First-principles data

| Formula | Case | Theory | Remark | Result |
|---|---|---|---|---|
| Pca2₁ ZrO2 with an uncompensated oxygen-vacancy concentration of 3.12% of the O sublattice | Zr32O62 supercell, 0% biaxial strain in the (001) film plane, monodomain, long axis in direction 1 and fluorite-referenced polarization in direction 3 | r2SCAN+rVV10 | not checked against measurements | stress-form piezoelectric constant (e33) -2.03 C m⁻²; stress-form piezoelectric constant (e31) -1.49 C m⁻²; stress-form piezoelectric constant (e32) -1.84 C m⁻²; stress-form piezoelectric constant (e15) -0.23 C m⁻²; stress-form piezoelectric constant (e24) 0.71 C m⁻² |
| extra Cu atom in fluorosilicate glass (SiOF) with 7% F | net charge +2, Fermi energy at midgap, cell average over ground-state sites | r2SCAN+rVV10 on r2SCAN geometries | not checked against measurements; the glass is a bond-switching model | solution energy relative to bulk Cu 5.09 eV; solution energy relative to a free copper atom 0.96 eV |
| gallium-doped wurtzite Al0.67Sc0.33N (16.7% of cation sites) | cell and ions relaxed to zero stress, single Al24Sc16Ga8N48 SQS cell | r2SCAN+rVV10 | - | ε_⊥^S (static, E ⊥ c) 9.73; κ_33 (static, fixed strain) 13.05 |
| CH* adlayer on ε-TaN(10-11) (N termination) | surface cell area 1.12 nm² | r2SCAN+rVV10//rev-vdW-DF2 | not checked against measurements | adlayer formation energy per adsorbate at 0.9/nm², with gaseous CH4 and H2 as reference states 0.22 eV; adlayer formation energy per adsorbate at 3.6/nm², with gaseous CH4 and H2 as reference states 0.26 eV; adlayer formation energy per adsorbate at 4.5/nm², with gaseous CH4 and H2 as reference states 0.69 eV; adlayer formation energy per adsorbate at 5.4/nm², with gaseous CH4 and H2 as reference states 1.02 eV; adlayer formation energy per adsorbate at 7.1/nm², with gaseous CH4 and H2 as reference states 1.43 eV; adlayer formation energy per adsorbate at 8.9/nm², with gaseous CH4 and H2 as reference states 1.69 eV |
| O-terminated TiN(111) (1 ML of O on the sites of the next N layer, with H on one third of the O atoms) | O atom (in HO2; bonded to H and O, and to Ti of the surface) of reacted O2 (turned into HO2 (with H from the slab, on Ti)), adsorbed at a surface density of 1.08 × 10¹⁴ per cm² | r2SCAN+rVV10 | an idealized termination; other products may be lower | oxygen–hydrogen bond length 0.97 Å; bond distance R(O–O) 1.47 Å; distance from adsorbate O to the bonded surface Ti atom 2.17 Å; height above the topmost non-hydrogen atom of the adsorbate-free surface 2.4 Å |
| amorphous In-Ga-Zn-O (In:Ga:Zn = 1:3:2) | Zn atom (bonded to 4 O; 3.80 Å from the defect) at interstitial H (charge -1; as a hydroxyl; nearest metals Ga at 2.4 Å, Zn at 2.5 Å, In at 3.1 Å, Ga at 3.4 Å and Zn at 3.7 Å) | r2SCAN | not checked against measurements; a learned potential made the glass; it may ionize in a larger cell; metals trap two of the electrons, and in HSE06 such forms are almost never as stable as charge +1; without the cell's charged background, about 0.2 eV higher per unit of positive charge; with the core hole its sign may differ | initial-state zinc 1s core-electron binding energy minus its mean value in the film without defects -0.19 eV; ΔE_B(Zn 1s, initial state) with respect to the same site in the defect-free cell 0.19 eV |
| NH3* dissociation to NH2* and H* on Ir(111) with 1.9 preadsorbed methylcyclopentadienyl groups per nm² | surface cell area 1.61 nm² | rev-vdW-DF2 | this method missed its lab check on clean surfaces' barriers; the clean surface's cell may differ in width | change in transition-state energy from the clean surface, with both energies relative to the gas 0.19 eV |
| amorphous Ga-Zn mixed oxide with a molar Ga-to-Zn ratio of 2:1 | Zn atom (neighbours O at 1.91, 1.93, 2.06 and 2.11 Å; nearest metal Zn at 2.74 Å; 3.86 Å from the defect) at an O vacancy (charge +2; the missing O was bonded to 1 Ga and 2 Zn; nearest metals Ga at 1.9 Å, Zn at 2.9 Å, Ga at 2.9 Å, Zn at 3.0 Å and Zn at 3.1 Å) | HSE06 ΔSCF on r2SCAN geometries | not checked against measurements; a learned potential made the glass; without the cell's charged background, about 0.2 eV higher per unit of positive charge | ΔBE(Zn 2p) relative to the Zn mean in the defect-free film 0.20 eV |
| Br substitutional at the S site of freestanding single-layer 1T-ZrS2 | - | HSE06 | a shallow level, mostly set by the cell's size; depends on the cell's size; such values missed their lab check | charge-state transition level (+1/0) referenced to the VBM 1.80 eV; charge-state transition level (+1/0) under the CBM 0.25 eV; (+1/0) transition level referenced to vacuum -5.30 eV |
| Si | In-Fe pair (In_Si–Fe_i), charge +1, spin 2, about Cs symmetry, nucleus: Si with 4 Si at 2.35 to 2.40 Å and 1 Fe at 2.74 Å, 2.74 Å from the atom with the most spin, mean of 2 alike | r2SCAN on HSE06 geometries | - | Voronoi spin population of the atom 0.024 electrons |
| aqueous reaction Si(NHSiH3)2(OH)-NHSiH3 + F⁻ (Si–N cleavage, SiN_x cluster model) | 3 extra explicit H2O, [etchant] = 1 M, associative pathway | DLPNO-CCSD(T)/CBS//B3LYP-D4 plus ωB97M-V/SMD solvation | this method missed its lab check; in ωB97M-V/SMD it lies below a neighboring minimum, so is no barrier from that side | ΔG(separated reactants → TS2) at 25 °C (H transfer) 65.6 kJ/mol; G(TS3, Si-N breaking + H transfer) − G(separated reactants) at 25 °C 71.2 kJ/mol |
| hexagonal MgB2 | - | r2SCAN (VASP) | not checked against measurements | spin-summed Fermi surface area 32.8 Å⁻²; mean Fermi velocity v_F 9.56 ×10⁵ m/s; DOS at E_F 0.218 states/(eV atom) |
| V2GaC MAX phase | - | PBEsol | not checked against measurements | ballistic-limit conductance per cross-sectional area, current crossing the (0001) plane 0.461 ×10¹⁵ S/m²; ballistic-limit conductance per cross-sectional area, current crossing the (10-10) plane 0.695 ×10¹⁵ S/m²; ballistic-limit conductance per cross-sectional area, current crossing the (11-20) plane 0.698 ×10¹⁵ S/m²; ballistic-limit conductance per cross-sectional area, current crossing the (10-11) plane 0.694 ×10¹⁵ S/m²; ⟨G/A⟩ in the ballistic limit, averaged over all plane normals 0.641 ×10¹⁵ S/m² |
| hydroxylated monoclinic ZrO2(-111), with 4.5 bridging OH per nm² | reaction Mo(CO)6 → MoC6O6* (in which its C bonds to the surface's O), 1.33 nm² cell | optB88-vdW//r2SCAN+rVV10 | not checked against measurements | ΔE_rxn (separated reactants → adsorbed products) -0.44 eV |
| gaseous GaMe2(SH) | - | PBE0-D3(BJ) | - | total dipole moment 2.02 D; energy of the highest-lying occupied molecular orbital -7.31 eV; computed E_gap (HOMO-LUMO) 6.69 eV; zero-point correction 212.5 kJ/mol; standard absolute molar entropy, 298 K 374 J/(mol K); wavenumber of the strongest IR-active mode in the harmonic approximation 784 cm⁻¹ |
| O vacancy with added F near the interface of Al2O3 on Al0.25Ga0.75N(0001) | amorphous Al2O3 on Al0.25Ga0.75N(0001) (Ga face), interface no. 1, 0.8 Å from the interface into the Al2O3 | HISS | one site in one model; a nearby site is lower; a lower state of another sort isn't counted; a lower structure may be missing; not checked against measurements | binding energy of F in the p-type limit (E_F at the Al0.25Ga0.75N VBM, free-atom reference, positive if bound) 3.76 eV; BE w.r.t. free F atom (positive = bound, midgap E_F in Al0.25Ga0.75N) 6.05 eV |